Simulation summary

BrSbTe3Zn5 (P1, No. 1) | r2SCAN+rVV10 | density 5.39 g/cm3 | energy relative to the most stable decomposition products 38 meV/atom | crystal binding energy relative to isolated atoms 2.47 eV atom⁻¹
AsMn2SeTl (I4mm, No. 107) | r2SCAN meta-GGA | total magnetic moment per atom 0.00 Bohr magnetons per atom
H2Li2NaP (P2_1/m, No. 11) | r2SCAN+rVV10 | E_form -0.44 eV atom⁻¹
AgB2Li (P3m1, No. 156) | r2SCAN meta-GGA | density 4.83 g/cm3 | total density of states (TDOS) at EF 0.27 per eV per atom
K2NO2V (Cmce, No. 64) | r2SCAN+rVV10 | mean atomic volume 16.8 Å3/atom
BBe3O7Ta (R3m, No. 160) | r2SCAN meta-GGA | total magnetic moment per atom 0.00 Bohr magnetons per atom
ReSi7 (P-43m, No. 215) | r2SCAN meta-GGA | ω_max(Γ) without LO-TO splitting 467 cm⁻¹ | lowest optical phonon frequency 97 cm⁻¹ | r.m.s. frequency √⟨ω²⟩ of the vibrational modes 327 cm⁻¹
BeC8Cd3N8S8 (P1, No. 1) | r2SCAN meta-GGA | density 2.08 g/cm3 | crystal binding energy relative to isolated atoms 4.61 eV atom⁻¹